Pd₅Al₃ (Cmmm) was studied in PET-MAD-S 1.6 (machine-learned potential), where its Hill-averaged shear modulus GH equals 65.40 GPa, its Young's modulus (Voigt–Reuss–Hill average) equals 171.0 GPa, its Poisson's ratio (Hill) equals 0.307, its polycrystalline longitudinal sound velocity equals 5.150 km s⁻¹, its polycrystalline shear wave velocity equals 2.717 km s⁻¹ and its θD from elastic constants equals 372.0 K.
Ca₃SeO₆ (R3̄) was studied in MACE-MPA-0 (machine-learned potential), where its Hill-averaged shear modulus GH equals 53.51 GPa, its Young's modulus (Voigt–Reuss–Hill average) equals 138.9 GPa, its stiffness matrix element C11 equals 198.1 GPa, its stiffness matrix element C12 equals 75.91 GPa, its stiffness matrix element C13 equals 64.54 GPa and its stiffness matrix element C33 equals 222.7 GPa.